Ni5Au [P4/mmm] by MS0 => formation energy per atom 0.07 eV per atom
trigonal Mo3Se7Te3Ti2 [P3m1, trigonal] by vdW-DF2 => N(E) within ~0.4 eV of EF 0.571 states/eV per atom
monoclinic ordered K0.5Rb2.5AgBr2 [C2/m, monoclinic] by hybrid DFT (HSE06) => average Ag-site bond length (6 nearest neighbors) 3.616 Å
triclinic C10H5Cl2NO2 [P-1, triclinic], at 1 GPa by rVV10 (remark: doubtful: two programs disagree under rVV10) => hole effective mass (harmonic mean over directions) 4.398 m0